First-principles data

Compound & Space group & Functional & Calculated E_gap [eV] & experimental value \\
\hline
Yb2CdS4 & Fd-3m & r²SCAN+D4 & 0.0 & band gap 2.5 eV (spinel) \\